Q: What does r2SCAN give for AlNi5Mn2 (Fmmm)?
A: The mean Bader basin volume (Mn) is 10.7 Å³, the mean Bader basin volume (Ni) is 12.9 Å³ and the mean Bader basin volume (Al) is 5.9 Å³.

Q: What does r2SCAN give for InZn3Au5 (P63/mcm)?
A: The mean Bader basin volume (Au) is 20.2 Å³, the mean Bader basin volume (Zn) is 11.8 Å³ and the mean Bader basin volume (In) is 16.1 Å³.

Q: What does r2SCAN give for TaWIr6 (P4/mmm)?
A: The mean Bader basin volume (Ta) is 11.2 Å³, the mean Bader basin volume (W) is 12.0 Å³ and the mean Bader basin volume (Ir) is 15.7 Å³.

Task: estimate the r2SCAN result for PdSrO3 (R-3c).
Answer: mean Bader basin volume (Sr) 15.2 Å³, mean Bader basin volume (Pd) 11.0 Å³ and mean Bader basin volume (O) 11.8 Å³

Q: What does r2SCAN give for Cu5Ba10O17 (P-1)?
A: The mean Bader basin volume (Ba) is 23.5 Å³, the mean Bader basin volume (Cu) is 10.5 Å³ and the mean Bader basin volume (O) is 13.8 Å³.

Q: What does r2SCAN give for AlNi7Si2 (I4/mmm)?
A: The mean Bader basin volume (Ni) is 12.9 Å³, the mean Bader basin volume (Al) is 5.4 Å³ and the mean Bader basin volume (Si) is 10.5 Å³.

Task: estimate the r2SCAN+rVV10 result for KCuTeSe3 (P21/m).
Answer: mean Bader basin volume (K) 21.2 Å³, mean Bader basin volume (Cu) 13.8 Å³, mean Bader basin volume (Te) 22.1 Å³ and mean Bader basin volume (Se) 33.3 Å³

Q: What does r2SCAN+rVV10 give for HgLiCs2Br5 (Cmc21)?
A: The mean Bader basin volume (Cs) is 38.1 Å³, the mean Bader basin volume (Li) is 3.9 Å³, the mean Bader basin volume (Hg) is 22.2 Å³ and the mean Bader basin volume (Br) is 41.4 Å³.